Calculated properties

When silicon-doped tetragonal-phase HfO₂ (P42/nmc), doping level 12.5% of cation sites (stress-free, Hf₂₈Si₄O₆₄ SQS supercell, one configuration) is calculated with r²SCAN+rVV10 (remark: the tetragonal cell is distorted, and is tetragonal only on average; the cell is held, and may deform if free), the effective polar phonon frequency is 271 cm-1.

We ran r²SCAN+rVV10 on tetragonal P42/nmc Hf₀.₅Zr₀.₅O₂ with Be substituting 3.12% of the cation sites and charge-compensating vacancies on 1.56% of the O sites (stress-free, Zr₁₆Hf₁₅BeO₆₃ SQS supercell, one configuration) (remark: the tetragonal cell is distorted, and is tetragonal only on average; the cell is held, and may deform if free) and found that its effective polar phonon frequency is 219 cm-1.

When t-HfO₂ (space group P42/nmc) with 6.25% Si placed in adjacent cation planes in turn, the planes perpendicular to c of the polar phase (relaxed lattice, Hf₃₀Si₂O₆₄ simulation cell) is calculated with r²SCAN+rVV10 (remark: the tetragonal cell is distorted, and is tetragonal only on average; the cell is held, and may deform if free), the effective polar phonon frequency is 214 cm-1.

We ran r²SCAN+rVV10 on tetragonal (P42/nmc) ZrO₂ co-doped with 6.25 at.% Sc and 6.25 at.% V (cation basis) (stress-free, Zr₂₈Sc₂V₂O₆₄ SQS supercell, one configuration) (remark: the cell is held, and may deform if free) and found that its effective polar phonon frequency is 233 cm-1.